First-principles data

[DFT (PBEsol)] Q³ α-cristobalite SiO₂(101) surface (4.9 SiOH nm⁻²), band of the antisymmetric Ru-C stretch of CH bonded to two C and Ru (mixed with the skeletal bend at CH bonded to two C and Ru; one mode per cell) at the reacting site before the step O-Ru(C5H5)* + H2O → O-Ru(OH)* + CpH (earlier: RuCp2 binds at O-H and loses Cp as CpH), cell covering 1.6 square nanometres (remark: such values missed their lab check in r2SCAN+rVV10): harmonic wavenumber = 482 1/cm
[HSE06 at r2SCAN's lattice] bixbyite In2O3 [Ia-3], Ga on In's site next to interstitial O, charge +1, C1 symmetry, local vibrational mode: the only one, mainly a stretch of O-O (remark: its lab check passed, but had no case like this): harmonic wavenumber = 1262 1/cm
[RPBE at r2SCAN's lattice] 4H-silicon carbide [P6₃mc, no. 186], S(C)-Nᵢ associate, 4H polytype, charge -1, Cs symmetry, local vibrational mode: the only one: harmonic wavenumber = 1011 1/cm
[HSE06 at r2SCAN's lattice] GaN (gallium nitride), S(N)-Sc(Ga) associate, charge +1, C3v symmetry, local vibrational mode: the 2nd highest of 2, mainly a stretch of Sc-S, in a phonon gap (remark: its lab check passed, but had no case like this): harmonic wavenumber = 389 1/cm
[r2SCAN+rVV10] amorphous HfO₂ slab bearing 6.7 OH per square nanometer of surface, band of the O-H stretch of OH bonded to Hf (one mode per cell) at the reacting site before the step O-H* + HfCl4 → O-HfCl3* + HCl, cell covering 1.2 square nanometres (remark: such values missed their lab check in r2SCAN+rVV10; one small patch, and a learned potential made the glass): harmonic wavenumber = 3841 1/cm, ν_anh (Morse estimate) = 3654 1/cm, harmonic vibrational frequency upon H-to-D isotopic substitution = 2797 1/cm
[PBEsol at r2SCAN's lattice] monoclinic gallium oxide, Be(Ga)-C(O) associate, charge +1, at a 4-fold site of Ga, 4-fold site of Ga and a 3-fold site of O, C1 symmetry, local vibrational mode: the highest of 3, mainly a stretch of O-C (remark: its lab check passed, but had no case like this): harmonic wavenumber = 1433 1/cm
[DFT (PBEsol)] β-Si₃N₄(0001) with no adsorbed species, band of the antisymmetric C-H stretch of CH3 bonded to Si (the higher in wavenumber of 2 such; 2 modes per cell) at the reacting site after the step SiMe3(NMe2) → SiMe3* + NMe2*, cell covering 1.5 square nanometres (remark: such values missed their lab check in r2SCAN+rVV10; the product may have lower forms): ω_harm (intensity-weighted mean) = 3103 1/cm
[DFT (r2SCAN)] zinc-blende CdTe [F-43m], F on Te's site, charge +1, C2v symmetry, local vibrational mode: the 2nd highest of 2: harmonic wavenumber = 208 1/cm, harmonic mode frequency ω (64-site supercell, Brillouin zone sampled at one point) = 211 1/cm